SevenNet-l3i5 (machine-learned potential) predicts that Ti2ScB6 in No. 191 (in the unit cell of ScV2B6) has a bulk modulus of 277 GPa. DFT (PBEsol) predicts that Al8Pt4IrCo in No. 12 (-2.4% biaxial strain in (010), no Poisson relaxation) has a density of states within about 0.4 eV of the Fermi level of 0.185 states/eV per atom, an energy relative to the unstrained cell of 23.38 meV/atom and a mean in-plane stress, positive in tension of -11.22 GPa.